Simulation summary

Formula, Space group, System, Theory, Remark, Result, observed
pre-perovskite lead titanium oxide, -, -, PBE0, -, calculated widest gap near the Fermi level 4.389 eV; calculated gap between filled and empty levels 4.389 eV, -
tetragonal tungsten silicide, -, -, GGA-PBE, -, formation energy -0.3 eV/atom, "formation enthalpy -22.2 kcal/mol (298 K, listed as formation energy)"
O4 Si1 Sn1, No. 65, "(010) surface plane, 6.5 Å thick film", GGA-PBEsol, -, electron affinity 6.0 eV, -
wurtzite AlN, P63mc, "(10-10) surface, 8.1 Å film", GGA-PBEsol, doubtful: it includes the strain energy of another functional's geometry, surface energy 2.3 J/m2, -